Calculated properties

* reaction Rh(acac)(cod)* + O* → Rh(cyclo[CH2CH2CHCHCH2CHCHCH])(acac)* + OH* on Rh(211), acac: acetylacetonate, cod: 1,5-cyclooctadiene: optB88-vdW//rev-vdW-DF2 (remark: the same calculation in rev-vdW-DF2 missed its lab check; further bonds break past the saddle) activation barrier from the separately adsorbed reactants 1.41 eV
* *MoO2Cl2 + *Zn → *MoO2Cl + *ZnCl on Mo(110): r2SCAN+rVV10//rev-vdW-DF2 (remark: the same calculation in rev-vdW-DF2 missed its lab check; only an estimate, as no saddle converged) activation barrier from the separately adsorbed reactants 0.89 eV
* conversion of surface-bound Al(CH3)3 and RuCl4 into surface-bound Al(CH3)3Cl and RuCl3 on Ru(0001): RPBE//rev-vdW-DF2 (remark: only an estimate, as no saddle converged) activation barrier from the separately adsorbed reactants 0.25 eV
* *BH3 + *F → *BH2 + *HF on Ir(211): rev-vdW-DF2 (remark: this method missed its lab check; an earlier saddle may be higher) activation barrier from the separately adsorbed reactants 0.67 eV